| Crystal | Space group | System | Functional | Remark | Result |
|---|---|---|---|---|---|
| wurtzite AlN | - | vanadium at the Al position, charge -1, spin 3/2, about C1 symmetry | HSE06 | - | total spin population on the Al atoms 0.18 electrons; total spin population on the N atoms 0.26 electrons; total spin population on the V atoms 2.56 electrons |
| non-crystalline MgSiO3 | - | reaction Mg-O + NH3 → Mg-NH2 + H-O of one molecule with one Mg-O bond, at one 1.88 Å bond picked for a low product, with the attacked Mg bonded to 4 O, and the leaving O to 1 Si and 2 Mg at angles of 118° and 119° to the bond | transition-state theory on r²SCAN+rVV10 | not checked against measurements; a learned potential made the glass; other bonds change too; the attacked bond doesn't fully break; no tunnelling or back reaction | log10 prefactor (s⁻¹, incl. ZPE term, 25 °C) 15.1; log10 prefactor (s⁻¹, incl. ZPE term, 400 °C) 13.8; log10 prefactor (s⁻¹, incl. ZPE term, 900 °C) 13.4 |
| outward migration of boron at the Si-terminated (112) face of tetragonal WSi2 | - | 1.2 B atoms/nm², from its most stable site up to 2.15 Å deep to that on the surface | BEEF-vdW on rescaled rev-vdW-DF2 geometries | not checked against measurements | overall classical barrier height (ZPE excluded) 0.81 eV |
| cleavage of the Si–Ge bond by aqueous F⁻ in the SiH2(OH)-GeH3 cluster model of SiGe | - | 3 further explicit waters, etchant at 1 mol/L, associative path | DLPNO-CCSD(T)/CBS//B3LYP-D4 plus ωB97M-V/SMD solvation | this method missed its lab check; rough, as its top isn't a saddle; ωB97M-V's barriers for Ge and SiGe are far above those from measured etch rates | effective activation Gibbs energy at 25 °C (maximum rise above the lowest preceding minimum, reactants included) 35.4 kJ mol⁻¹; base-10 logarithm of the per-bond Eyring rate in s⁻¹ at 25 °C and an etchant concentration of 1 mol L⁻¹ 6.6 |
| NiSi2 | Fm-3m | interstitial Ru | optB86b-vdW on r²SCAN geometries | not checked against measurements; it pushes an atom of Ni off its site | solution energy of Ru relative to bulk Ru 0.32 eV |
| SiO2 (amorphous, surface OH: 4.1 nm⁻²) | - | band of the Si-O stretch of OH bonded to Si (the lower in wavenumber of 2 such; one mode per cell) at the reacting site after the step O-H* + SiMe3(NMe2) → O-SiMe2(NMe2)* + CH4, 1.5 nm² cell | PBEsol | not checked against measurements; one small patch, and a learned potential made the glass; the product may have lower forms | per-cell infrared absorption intensity for light polarized normal to the surface 0.3 km/mol |
| the reaction 1/2 [Cu(iPr-amd)]2(g) + 1/2 AlH3(N(CH3)3)(g) → Cu(s) + 1/2 AlH2(iPr-amd)(g) + 1/2 HiPr-amd(g) + 1/2 N(CH3)3(g) | - | HiPr-amd: N,N'-diisopropylacetamidine, iPr-amd: N,N'-diisopropylacetamidinate | rev-vdW-DF2 | this method missed its lab check, putting depositions too far uphill | ZPE-uncorrected reaction energy (electronic energies only) -0.91 eV; reaction free energy at 200 °C with each gas at 1 bar -1.38 eV; reaction free energy at 300 °C with each gas at 1 bar -1.48 eV; reaction free energy at 400 °C with each gas at 1 bar -1.57 eV |
| single-layer ZrOF2 with the NbOI2-type structure | - | relaxed from a polar start | r2SCAN | not checked against measurements; it has no polar well | lattice parameter along the metal-oxygen chain axis 3.956 Å; lattice constant along the halogen-bridged axis 6.745 Å; vertical centre-to-centre distance between the highest and lowest atoms 2.57 Å; M–M bond alternation across the halogen bridges, long minus short 0.000 Å |
| CaF2 | Fm-3m | O on F's site next to O on F's site, in its lowest form at each charge | DD-r²SCAN | not checked against measurements | lowest eigenvalue of the elastic dipole tensor in charge state 0 (positive for lattice expansion) -5.9 eV; middle principal value of the elastic dipole tensor P_ij at q = 0 (positive = expands the crystal) 2.3 eV; largest principal value of the elastic dipole tensor in charge state 0 (positive for lattice expansion) 8.1 eV |
| antipolar orthorhombic (Pbca) HfO2 with La on 6.25% of cation sites, compensating vacancies on 1.56% and uncompensated vacancies on 1.56% of O sites | - | stress-free, one quasi-random Hf30La2O62 cell | r²SCAN+rVV10 | not checked against measurements | energy difference from the polar Pca2_1 phase, E − E(Pca2_1) -12.8 meV per formula unit |
| wurtzite GaN | - | pair made of Zn at the Ga position and a Ga monovacancy, net spin 3 μB at charge -1 and 2 μB at charge -2 | DD-r²SCAN | the spin is unsure; the pair isn't bound at some charges; such values missed their lab check | full width at half maximum of the emission band at 0 K for electron capture at charge -1 0.40 eV; spectral width of the emission at T = 0 K (h⁺ capture, initial q = -2) 0.33 eV |
| reaction AlCpI* → AlI* + (Cp)* on Al-terminated NiAl(100) | - | - | RPBE//rev-vdW-DF2 | an adsorbate's ring lies on the surface, and has nearly left its metal; the barrier may be far too high, as the path may not begin at the reactant's lowest pose; further bonds break past the saddle | activation barrier relative to the adsorbed reactant 0.41 eV |
| reaction H2* + Cl* → HCl* + H* on Al-terminated Al3Ti(110) precovered with 11.4 Cl per nm² | - | 1.4 nm² cell | harmonic transition-state theory on r²SCAN+rVV10//rev-vdW-DF2 | the same calculation in rev-vdW-DF2 missed its lab check on clean surfaces' barriers; the surface itself rearranges; an adsorbed state may be short-lived; the layer rearranges into a lower form than its reference; the layer has a lower arrangement that the search missed; the barrier may be far too high, as the path may not begin at the reactant's lowest pose; the layer rearranges into a higher form than its reference, and a lower one may exist; may include a further rebuilding of the surface; a lower path, on which other bonds change too, may exist; a lower path may have been missed | log10(k_f/s⁻¹) at 200 °C, per site at unit coverages -16.6; log10(k_f/s⁻¹) at 300 °C, per site at unit coverages -12.1; log10(k_f/s⁻¹) at 400 °C, per site at unit coverages -9.0 |
| fluorinated α-Al2O3 (0001) surface with an F coverage of 10.2 nm⁻² | - | ligand transfer F* + Si(CH3)3(NMe2) → NMe2* + SiF(CH3)3, which hands NMe2 to a top Al atom (originally bonded to 2 O and 2 F), 1.37 nm² cell | HSE06-D3(BJ)//r²SCAN+rVV10 | not checked against measurements; the starting site has a lower form | pre-reaction adsorption energy, negative for a bound state -1.58 eV; overall reaction energy, separated reactants to separated products -0.35 eV; ΔE from separated reactants to adsorbed products, prior to desorption -0.61 eV; desorption energy (E_des) of the gas-phase product 0.26 eV |
| reaction AlH(EtCp)* → AlH* + (EtCp)* on Al/Co-terminated CoAl(110) | - | - | harmonic transition-state theory on RPBE//rev-vdW-DF2 | an adsorbate's ring lies on the surface, and has nearly left its metal; may include the slab's own magnetism; no saddle, and the path may rise further | log10 of the forward rate constant in s⁻¹ at 200 °C 6.9; log10 of the forward rate constant in s⁻¹ at 300 °C 8.1; log10 of the forward rate constant in s⁻¹ at 400 °C 8.9 |
| a-InGaZnO (In:Ga:Zn = 1:4:1) | - | O atom (bonded to 3 Ga and 1 Zn; 2.39 Å from the defect) at an O vacancy holding two H (charge +2; as one H on metal and a hydroxyl; the missing O was bonded to 1 In, 1 Ga and 2 Zn; nearest metals Zn at 1.9 Å, Zn at 2.0 Å, Ga at 2.2 Å, In at 2.4 Å and Ga at 3.5 Å) | LAK on r²SCAN geometries | such values missed their lab check; a learned potential made the glass; the structure isn't a minimum in HSE06 | ¹⁷O quadrupolar coupling constant C_Q -1.27 MHz |